First-principles data

According to DFT (PBE), L12 Ni3Sn has a magnetization M of 0.00 μB per atom.
According to r2SCAN meta-GGA, thoreaulite (SnTa2O6) has a magnetization M of 0.00 μB per atom.
According to HSE06 hybrid DFT, Be1 K4 P2 (R-3m) has a magnetization M of 0.00 μB per atom.
According to r2SCAN, of the electrons alone, at long wavelengths, Ca1 Li1 Sb1 (Pnma) has a birefringence Δn of 0.042 and a refractive index n of 3.011.
At the r2SCAN+rVV10 level, Na1 O8 Pa3 (I4/mmm) (remark: without LO-TO splitting) shows a highest phonon wavenumber at q = 0 (without LO–TO splitting) of 675 1/cm.
At the r2SCAN+rVV10 level, beta-gallium(II) sulfide shows a crystal density of 3.91 g/cm³, an energy relative to competing phases of -92 meV atom⁻¹ and a cohesion energy of 3.83 eV atom⁻¹. As measured, it has a density of 3.86 g/cm³ (298 K).
At the r2SCAN, of the electrons alone, at long wavelengths level, Cs2 F6 Ga1 Tl1 (Fm-3m) shows a refractive index n of 1.600 and a birefringence Δn of 0.000.
According to r2SCAN+D4, Cl2 I2 Ta1 (Immm) has a ΔEf of -1.11 eV atom⁻¹.
According to r2SCAN meta-GGA, rubidium hexafluorotantalate (R-3) has a crystal density of 4.87 g/cm³, an energy relative to competing phases of -58 meV atom⁻¹ and a cohesion energy of 5.27 eV atom⁻¹.
According to r2SCAN meta-GGA, NaBiCl4 (I41/a) has a magnetization M of 0.00 μB per atom.
At the DFT (PBEsol) level, Bi1 Hg1 Tl1 (P3m1) shows a crystal density of 12.27 g/cm³ and a density of states at the Fermi energy of 0.43 per eV per atom.
At the r2SCAN+rVV10 level, LiZnP (F-43m) shows a ΔEf of -0.64 eV atom⁻¹.
At the r2SCAN meta-GGA level, B2 Hg1 Te4 (I-4) shows a calculated minimum direct band gap of 0.98 eV.
According to G₀W₀@r2SCAN, Zn2In2N3F (P-4m2) (start: r²SCAN) has a minimum direct gap from r²SCAN-based G₀W₀ of 1.31 eV and a minimum direct gap minus fundamental gap from G0W0 on top of r2SCAN of 0.00 eV.
According to r2SCAN, of the electrons alone, at long wavelengths, lutetium pyrosilicate (Fd-3m) has a refractive index n of 1.954 and a birefringence Δn of 0.000. When Lu2Si2O7 (C2/m) is measured, the refractive index is 1.74 (Ce-doped).
According to r2SCAN meta-GGA, Co2 Na1 O4 Y1 (P4/mmm) has a ΔEf of -1.96 eV atom⁻¹.